Computed values

AlHMe2 adsorbed on fluorinated α-Al2O3(0001), with 15.3 bridging F per nm², coverage 0.73 per nm², intact by r2SCAN+rVV10 (remark: not checked against measurements; counts from the monomer, though the vapour can be largely dimers) => adsorption energy, defined as E(adsorbate/surface) − E(surface) − E(free adsorbate) -0.39 eV
adsorbed NH$_{2}$ on bare Pd(111), coverage 0.95 per nm², intact by r2SCAN+rVV10 (remark: this method missed its lab check) => adsorption energy, defined as E(adsorbate/surface) − E(surface) − E(free adsorbate) -2.63 eV
TiCl4 adsorbed on fluorinated monoclinic ZrO2(-111), with 18.0 F per nm², coverage 0.75 per nm², intact by RPA@PBEsol//r2SCAN+rVV10 (remark: not checked against measurements; partly dissociated, with a bond stretched by over 18%; the surface is metastable, as it has a lower form; a bond of the surface opens) => adsorption energy, defined as E(adsorbate/surface) − E(surface) − E(free adsorbate) -0.92 eV
SiMe3(NMe2) adsorbed on fluorinated monoclinic HfO2(-111), with 18.3 F per nm², coverage 0.76 per nm², intact by ωB97M-V//r2SCAN+rVV10 (remark: not checked against measurements; the surface is metastable, as it has a lower form; a bond of the surface opens) => adsorption energy, defined as E(adsorbate/surface) − E(surface) − E(free adsorbate) -1.17 eV
AlMe3 adsorbed on α-cristobalite SiO2(101) with 4.9 Si-CH3 per nm², coverage 0.61 per nm², intact by ωB97M-V//r2SCAN+rVV10 (remark: not checked against measurements; counts from the monomer, though the vapour can be largely dimers) => adsorption energy, defined as E(adsorbate/surface) − E(surface) − E(free adsorbate) -0.45 eV
Ta(N(CH3)2)5 adsorbed on N-terminated ε-TaN(10-11) by rev-vdW-DF2 (remark: this method missed its lab check; some starts fell apart, so it may be short-lived) => energy of adsorption (negative = exothermic) -2.66 eV, ΔE$_{form}$ (ref. Ta(s), CH$_{4}$(g), NH$_{3}$(g), H$_{2}$(g)) 5.86 eV
adsorbed HCl on rutile GeO$_{2}$(110) after fluorination to 5.6 terminal plus 5.6 bridging F per nm², coverage 0.93 per nm², intact by rev-vdW-DF2//r2SCAN+rVV10 (remark: not checked against measurements; depends on the slab's thickness) => adsorption energy, defined as E(adsorbate/surface) − E(surface) − E(free adsorbate) -0.23 eV
EtCpH adsorbed on Si-terminated CoSi2(111), EtCpH: 1-ethylcyclopentadiene by optB88-vdW//rev-vdW-DF2 (remark: the same calculation in rev-vdW-DF2 missed its lab check) => energy of adsorption (negative = exothermic) -1.08 eV, formation energy referenced to gas-phase CH$_{4}$ and H$_{2}$ 6.00 eV
HBr on 1 ML H-capped Si(111) (one H atop each top Si), coverage 0.87 per nm², intact by rev-vdW-DF2//r2SCAN+rVV10 (remark: not checked against measurements) => adsorption energy, defined as E(adsorbate/surface) − E(surface) − E(free adsorbate) -0.14 eV
Hf(NMe2)4 adsorbed on bare Si0.5Ge0.5(100), with buckled dimers (p(2×2)), coverage 0.82 per nm², intact by HSE06-D3//r2SCAN+rVV10 (remark: the same calculation in r2SCAN+rVV10 missed its lab check; one random arrangement of the alloy; a bond of the surface opens) => adsorption energy, defined as E(adsorbate/surface) − E(surface) − E(free adsorbate) -4.20 eV
N$_{2}$ adsorbed on the Ir(211) surface by optB88-vdW//rev-vdW-DF2 (remark: the same calculation in rev-vdW-DF2 missed its lab check) => energy of adsorption (negative = exothermic) -0.95 eV, formation energy referenced to gas-phase NH$_{3}$ and H$_{2}$ 0.59 eV
CH3 adsorbed on Mo(321) by r2SCAN+rVV10//rev-vdW-DF2 (remark: the same calculation in rev-vdW-DF2 missed its lab check) => energy of adsorption (negative = exothermic) -2.82 eV, formation energy referenced to gas-phase CH$_{4}$ and H$_{2}$ -0.48 eV
Ta(CH$_{3}$O)$_{5}$ adsorbed on the Al-terminated Al$_{3}$Ta(110) surface precovered with 17.2 Al atoms/nm², 1.86 nm² cell by r2SCAN+rVV10//rev-vdW-DF2 (remark: the same calculation in rev-vdW-DF2 missed its lab check on clean surfaces) => energy of adsorption (negative = exothermic) -2.44 eV
Si(OEt)4 adsorbed on bare bixbyite Y2O3(111), coverage 0.52 per nm², intact by HSE06-D3//r2SCAN+rVV10 (remark: not checked against measurements) => adsorption energy, defined as E(adsorbate/surface) − E(surface) − E(free adsorbate) -3.25 eV
ZnF$_{2}$ adsorbed on the W(110) surface by RPBE//rev-vdW-DF2 (remark: the same calculation in rev-vdW-DF2 missed its lab check; an adsorbate has partly split; some starts fell apart, so it may be short-lived) => energy of adsorption (negative = exothermic) -1.87 eV, formation energy referenced to solid Zn and gas-phase HF and H$_{2}$ -1.71 eV
SiI$_{2}$/C54-TiSi$_{2}$(111) (Si-terminated, Si precoverage 17.6 nm⁻²), 1.36 nm² cell by rev-vdW-DF2 (remark: this method missed its lab check on clean surfaces; the surface itself rearranges; the layer rearranges into a lower form than its reference; the layer has a lower arrangement that the search missed; the search may have missed a lower arrangement of the layer) => energy of adsorption (negative = exothermic) -3.13 eV
Rh(CH$_{2}$CHCH$_{2}$)(CO)$_{2}$ adsorbed on the Rh(111) surface by RPBE//rev-vdW-DF2 (remark: the same calculation in rev-vdW-DF2 missed its lab check) => energy of adsorption (negative = exothermic) -1.63 eV, ΔE$_{form}$ (ref. Rh(s), CH$_{4}$(g), H$_{2}$O(g), H$_{2}$(g)) 6.09 eV
NH$_{3}$ on clean Cu$_{2}$O(111), coverage 0.81 per nm², intact by rev-vdW-DF2//r2SCAN+rVV10 => adsorption energy, defined as E(adsorbate/surface) − E(surface) − E(free adsorbate) -1.51 eV
SiClI3 adsorbed on Si-terminated PtSi(011) (axes b < a < c) by r2SCAN+rVV10//rev-vdW-DF2 (remark: the same calculation in rev-vdW-DF2 missed its lab check; a pose with a barely broken bond is lower; some starts fell apart, so it may be short-lived) => energy of adsorption (negative = exothermic) -0.76 eV, ΔE$_{f}$ [HCl(g)/SiH$_{4}$(g)/HI(g)/H$_{2}$(g) reference] -3.62 eV
O$_{3}$ adsorbed on unsupported graphene, coverage 0.77 per nm², intact by RPBE-D3//r2SCAN+rVV10 => adsorption energy, defined as E(adsorbate/surface) − E(surface) − E(free adsorbate) -0.34 eV
cyclopentadiene adsorbed on N/Ti-terminated TiN(100) by rev-vdW-DF2 (remark: this method missed its lab check) => energy of adsorption (negative = exothermic) -0.69 eV, formation energy referenced to gas-phase CH$_{4}$ and H$_{2}$ 5.31 eV
SiHCl3 adsorbed on Co/Si-terminated CoSi(100) precovered with 7.7 O per nm², 1.17 nm² cell by optB88-vdW//rev-vdW-DF2 (remark: the same calculation in rev-vdW-DF2 missed its lab check on clean surfaces; the surface itself rearranges; the layer rearranges into a lower form than its reference; an adsorbed state may be short-lived; it may split as it lands; the layer has a lower arrangement that the search missed) => energy of adsorption (negative = exothermic) -0.92 eV
Al(N(CH3)2)2F adsorbed on Al-terminated RuAl(100) by optB88-vdW//rev-vdW-DF2 (remark: the same calculation in rev-vdW-DF2 missed its lab check) => energy of adsorption (negative = exothermic) -3.48 eV, formation energy (reference states: Al(s), CH$_{4}$(g), NH$_{3}$(g), HF(g), H$_{2}$(g)) -1.85 eV
cyclo[CH$_{2}$CH$_{2}$CH$_{2}$CH$_{2}$CH$_{2}$]* on Hf/N-terminated HfN(100) by rev-vdW-DF2 (remark: this method missed its lab check; the program warned about an electronic state) => energy of adsorption (negative = exothermic) -0.47 eV, formation energy referenced to gas-phase CH$_{4}$ and H$_{2}$ 2.98 eV
EtSH adsorbed on a free monolayer of h-BN, coverage 0.74 per nm², intact by r2SCAN+rVV10 (remark: not checked against measurements) => adsorption energy, defined as E(adsorbate/surface) − E(surface) − E(free adsorbate) -0.31 eV
SiF$_{3}$N(CH$_{3}$)$_{2}$ adsorbed on Si-terminated t-WSi$_{2}$(112) by RPBE//rev-vdW-DF2 (remark: the same calculation in rev-vdW-DF2 missed its lab check) => energy of adsorption (negative = exothermic) 0.21 eV, E$_{f}$ vs. CH$_{4}$(g), NH$_{3}$(g), SiH$_{4}$(g), HF(g) and H$_{2}$(g) -1.44 eV
ZnCl2 adsorbed on bare Cu(111), coverage 1.14 per nm², intact by vdW-DF2 (remark: the same calculation in r2SCAN+rVV10 missed its lab check; at best metastable, as a reacted form is lower in r2SCAN+rVV10) => adsorption energy, defined as E(adsorbate/surface) − E(surface) − E(free adsorbate) -0.79 eV
MgCp2 adsorbed on a free monolayer of MoS2, with one top S in 16 missing, coverage 0.72 per nm², intact by rev-vdW-DF2//r2SCAN+rVV10 (remark: not checked against measurements) => adsorption energy, defined as E(adsorbate/surface) − E(surface) − E(free adsorbate) -0.52 eV
Hf(OMe)4 adsorbed on amorphous Si2N2O with 1.7 NH2, 3.4 OH and 3.4 NH per nm², coverage 0.85 per nm², intact by HSE06-D3//r2SCAN+rVV10 (remark: not checked against measurements; one small patch, and a learned potential made the glass; counts from the monomer, though the vapour can be largely dimers; the surface is metastable, as it has a lower form) => adsorption energy, defined as E(adsorbate/surface) − E(surface) − E(free adsorbate) -1.56 eV
HfCl$_{4}$ on clean In$_{0.5}$Ga$_{0.5}$As(110), coverage 0.69 per nm², intact by RPA@PBEsol//r2SCAN+rVV10 (remark: not checked against measurements; the alloy is an ordered stand-in) => adsorption energy, defined as E(adsorbate/surface) − E(surface) − E(free adsorbate) -1.12 eV
RuCp2 adsorbed on GaN(0001), with OH on three in four of the top Ga atoms and H2O on the rest, coverage 0.95 per nm², intact by HSE06-D3//r2SCAN+rVV10 (remark: not checked against measurements; the slab has an unscreened polarization field; the surface is metastable, as it has a lower form) => adsorption energy, defined as E(adsorbate/surface) − E(surface) − E(free adsorbate) -0.61 eV
AlMe2Cl adsorbed on bare anatase TiO2(101), coverage 0.86 per nm², intact by ωB97M-V//r2SCAN+rVV10 (remark: not checked against measurements; counts from the monomer, though the vapour can be largely dimers) => adsorption energy, defined as E(adsorbate/surface) − E(surface) − E(free adsorbate) -2.12 eV